| Crystal | Functional | Remark | ΔE_rxn (species adsorbed separately) [eV] |
|---|---|---|---|
| elementary step CH2CCH2* + O* → CH2CCH* + OH* on Ru(0001) | optB88-vdW//rev-vdW-DF2 | not checked against measurements | 0.32 |